Computed values

compound & symmetry & case & method & remark & result \\
\hline
Bi$_2$AgS$_3$Br & No. 11 & [100] axis strained uniaxially by -2.4% & SevenNet-0 (machine-learned potential) & - & energy difference ΔE with respect to the unstrained lattice 0.790 meV atom⁻¹; uniaxial stress (+ tensile, − compressive) -0.453 GPa \\
InScGaAlS6 & R3 & - & SevenNet-0 (machine-learned potential) & - & atomic volume 20.0 A^3/atom \\
tantalum dioxyfluoride (TaO$_2$F) & No. 123 & - & PBEsol & - & cell length a 3.863 Å; lattice parameter c 4.062 Å; mass density 6.354 g/cm3; ⟨d$_{NN}$⟩ 1.956 Å; minimum first-shell distance around O 1.931 Å; distance from oxygen to the furthest atom in its first coordination sphere 1.931 Å \\
CuPt-ordered Ga2PAs & R3m & - & PBE & - & G$_{VRH}$ 45.55 GPa; VRH-averaged elastic modulus E 111.7 GPa; elastic stiffness c11 135.6 GPa; elastic stiffness c12 37.53 GPa; elastic stiffness c13 29.74 GPa \\
WV & No. 65 & - & PBEsol & - & N(E) within ~0.2 eV of E$_F$ 0.913 states/eV per atom; mean Fermi velocity ⟨v$_F$⟩ 4.876 10⁵ m/s \\
WVO$_5$ & No. 107 & - & PBE & - & N(E) within ~0.2 eV of E$_F$ 0.310 states/eV per atom \\
luzonite AlGa3As4 & P-43m & - & PET-OMAD-S (machine-learned potential) & - & formation enthalpy -0.34 eV/atom \\
cobalt(II) selenide (CoSe) & No. 194 & - & PET-OMat-S (machine-learned potential) & without LO-TO splitting & ω$_{max}$(Γ) 224 cm^-1 \\